Simulation summary

the gas-phase dissociation Al(NH3)⁻ (in loosely held pieces) → Al⁻ + NH3 was studied in ωB97M-V//ωB97X-D3(BJ) (remark: not checked against measurements), where its E_diss at 0 K equals 0.18 eV. cleavage of free YFCl2⁺ into YCl2 and F with the charge retained on the F fragment was studied in ωB97M-V//ωB97X-D3(BJ) (remark: not checked against measurements), where its E_diss at 0 K equals 13.75 eV. Within ωB97M-V//ωB97X-D3(BJ), the gas-phase dissociation AlCl2(Me-amd)⁻ → AlCl(Me-amd) + Cl⁻ (Me-amd: N,N'-dimethylacetamidinato) (remark: not checked against measurements; the ion is at best metastable; a dipole-bound anion wouldn't show in this basis) is found to have an E_diss at 0 K of 1.76 eV. Within ωB97M-V//ωB97X-D3(BJ), the gas-phase dissociation Ge(vinyl)⁻ → Ge⁻ + C2H3 (remark: not checked against measurements) is found to have an E_diss at 0 K of 2.83 eV. gas-phase CO elimination from MnH(CO)5⁻ yielding MnH(CO)4⁻ was studied in ωB97M-V//ωB97X-D3(BJ) (remark: not checked against measurements), where its E_diss at 0 K equals 0.00 eV. gas-phase CO elimination from FeF(CO)2⁻ yielding FeF(CO)⁻ was studied in ωB97M-V//ωB97X-D3(BJ) (remark: not checked against measurements; unsure, as CCSD(T) disagrees; spin-contaminated), where its E_diss at 0 K equals 1.12 eV. Within ωB97M-V//ωB97X-D3(BJ), the gas-phase dissociation ZnEt(NiPr2)⁺ → Zn(NiPr2)⁺ + C2H5 (remark: not checked against measurements; a ground state's spin is unsure) is found to have an E_diss at 0 K of 3.01 eV. Within ωB97M-V//ωB97X-D3(BJ), the gas-phase dissociation nPrOH⁺ → C2H5⁺ + CH2OH (parent molecule: 1-propanol) (remark: not checked against measurements) is found to have an E_diss at 0 K of 1.86 eV.